Calculated properties

YAlO3, (010) film, about 11 Å thick (on the ordered crystal's own axes), with Se for the outermost O | GGA-PBEsol | average nearest-neighbor distance ⟨dNN⟩: 1.979 Å | thickness d from the bottommost to the topmost atom: 11.87 Å | minimum distance d_min from a substitution site to any atom in the rest of the slab: 2.348 Å
BiSO3F (P21/m), (100) surface, 9.1 Å film | HSE (remark: doubtful: it includes the strain energy of another functional's geometry) | surface energy γ: 0.14 J/m^2
CoAgAl2 (Fm-3m), (110) surface, 4.2 Å film | r²SCAN | D(E) averaged from about 0.2 eV below to about 0.2 eV above EF: 0.754 states/eV per atom
La8SiGe5 (No. 82), As_{Ge} defect (site 2 of 2), 1 in every 10 substituted | r²SCAN | unit cell dimension a: 9.377 Å | c: 9.370 Å | average distance from the impurity site to the 8 nearest atoms: 3.262 Å | relative change in volume per atom: -0.469 %
La8As3PS4 (R-3m), Te substituting for S (site 2 of 2), 1 in 8 | PET-OMAD-S (machine-learned potential) | substitution energy E_sub: 1.59 eV
SrMg6In6 (C2/m), neutral Mg vacancy (site 2 of 3), 26-atom cell | GGA-PBEsol | D(E) averaged from about 0.4 eV below to about 0.4 eV above EF: 0.434 states/eV per atom
HfZrTiPdNi3As4 (P1), neutral As interstitial, 33-atom cell, from the pure elements | r2SCAN+rVV10 | formation energy: 2.01 eV
InGaTe2 (No. 140), (101) slab, 13.0 Å thick layer | SevenNet-0 (machine-learned potential) | surface energy γ: 0.24 J/m^2